Calculations on Sr2GaVO6 [Fm-3m, #225] with CHGNet 0.3.0 (machine-learned potential) yield a speed of sound (longitudinal, polycrystalline) of 6.363 km s⁻¹, a speed of sound (shear waves, polycrystal) of 3.377 km s⁻¹ and an elastic Debye temperature θ_D of 492.9 K.